We ran DFT (LDA) on GeSbSe3 (R-3) (under uniaxial strain of +1% in the [1-100] direction) and found that its E(ε) − E(0) is 0.407 meV per atom and its σ (uniaxial, tension positive) is 0.559 GPa.
When InGaAl2N4 (R-3m) (under uniaxial strain of -1% in the [0001] direction) is calculated with PET-OMAD-S+D3(BJ) (machine-learned potential), the E(ε) − E(0) is 1.665 meV per atom and the σ (uniaxial, tension positive) is -5.675 GPa.
We ran DFT (LDA) on In4AsPSb2 (I-4) (under uniaxial strain of +2% in the [001] direction) and found that its E(ε) − E(0) is 1.584 meV per atom and its σ (uniaxial, tension positive) is 0.914 GPa.
We ran r²SCAN+D3(BJ)-ATM on CsIrTe2 (R-3m) (under uniaxial strain of +1.5% in the [0001] direction) and found that its E(ε) − E(0) is 1.092 meV per atom and its σ (uniaxial, tension positive) is 0.763 GPa.
We ran r²SCAN+rVV10 on Na2AgCl3 (Immm) (+1% (001) biaxial strain) and found that its E(ε) − E(0) is 0.728 meV per atom and its average in-plane normal stress (+ tensile, − compressive) is 0.545 GPa.
We ran DFT-PBEsol on K2CdSiTe4 (I-42m) ([110], [001] shear strain component = +2.4%) and found that its E(ε) − E(0) is 0.461 meV per atom and its shear stress σs is 0.194 GPa.
When K2SnHfSe4 (P2/m) (+1.12% shear strain between [100] and [010]) is calculated with DFT-r2SCAN, the E(ε) − E(0) is 0.350 meV per atom and the shear stress σs is 0.355 GPa.
When In3AlSe6 (R3) (-0.75% (0001) biaxial strain) is calculated with SevenNet-0 (machine-learned potential), the E(ε) − E(0) is 0.671 meV per atom and the average in-plane normal stress (+ tensile, − compressive) is -0.593 GPa.